First-principles data

Crystal, Symmetry, Case, Functional, Remark, Result
zincblende GaAs, -, "Ti incorporated on the Ga sublattice (Ti_{Ga}), charge +1, atom: As with 1 Ti at 2.47 Å and 3 Ga at 2.49 Å, 2.5 Å from the defect", r2SCAN ΔSCF, such values missed their lab check; one k-point can split like atoms by about 0.3 eV, As 3d BE shift vs. pristine crystal 0.12 eV; initial-state term of ΔEB(As 3d) (defective minus perfect crystal) 0.13 eV; screening contribution to the As 3d binding-energy shift with respect to the pristine crystal -0.01 eV
4H-SiC, P63mc, "As on Si's site next to interstitial O, 4H polytype, charge +1, on the Si site with 4 C at 1.88 to 1.89 Å and the C site with 4 Si at 1.88 to 1.90 Å, atom: As with 4 C at 1.89 to 1.93 Å, part of the defect", HSE06 ΔSCF on r2SCAN geometries, such values missed their lab check, As 3d core-level binding energy shift relative to substitutional As on the Si site in charge state +1 -0.15 eV
Al₂O₃/In₀.₅Ga₀.₅As(001) stack (As-terminated substrate), -, "As atom (bonded to 1 Al at 2.47 Å, 1 As at 2.55 Å, 1 Ga at 2.55 Å and 1 In at 2.75 Å; 2.5 Å from the defect's centre; 1.1 Å into the In0.5Ga0.5As from the interface) at an As dangling bond (backed by one Al, one Ga and one In) (charge +1; 0.9 Å into the In0.5Ga0.5As from the interface) in a stack", HSE06 ΔSCF, atoms' shifts narrowly missed their lab check; one small model of the interface; the alloy is an ordered stand-in; atoms move off their sites; the defect has rebonded away from its first site, As 3d core-level shift (CLS) referenced to the same atom in the defect-free cell 1.38 eV
CuAu-I ordered GaInAs₂, -, "antisite As on the Ga sublattice (As_{Ga}), In and Ga in alternate (001) planes (the real alloy is mostly random), charge 0, atom: As with 4 As at 2.58 to 2.63 Å, part of the defect", HSE06 ΔSCF on r2SCAN geometries, such values missed their lab check; one k-point can split like atoms by about 0.3 eV, As 3d BE shift vs. pristine crystal 1.15 eV
diamond cubic Si, -, "As–C complex (As_{Si}–Cᵢ), charge -1, atom: As with 1 C at 1.88 Å and 3 Si at 2.33 to 2.74 Å, part of the defect", PBEsol ΔSCF on r2SCAN geometries, such values missed their lab check; one k-point can split like atoms by about 0.3 eV, As 3d core-level binding energy shift relative to substitutional As on the Si site in charge state +1 -1.59 eV
α-quartz SiO₂, -, "As–F complex (As_{Si}–F_{O}), charge 0, atom: As with 3 O at 1.75 to 1.79 Å, part of the defect", PBEsol ΔSCF on r2SCAN geometries, such values missed their lab check, As 3d core-level binding energy shift relative to substitutional As on the Si site in charge state +1 -3.15 eV
cubic BAs, "F-43m, no. 216", "Ge incorporated on the B sublattice (Ge_{B}), charge +1, atom: As with 3 B at 2.05 Å and 1 Ge at 2.32 Å, 2.3 Å from the defect", HSE06 ΔSCF on r2SCAN geometries, such values missed their lab check, As 3d BE shift vs. pristine crystal 0.61 eV
rutile GeO2, P42/mnm, "As on Ge's site next to N on O's site, charge 0, atom: As with 1 N at 1.78 Å and 5 O at 1.85 to 1.90 Å, part of the defect", r2SCAN ΔSCF, such values missed their lab check, "As 3d core-level binding energy shift relative to substitutional As on the Ge site in charge state +1 -0.88 eV; As 3d BE shift due to initial-state effects, relative to the As-on-Ge defect at q = +1 -0.84 eV; As 3d XPS shift due to final-state effects (referenced to arsenic substituting for germanium in the +1 charge state) -0.04 eV"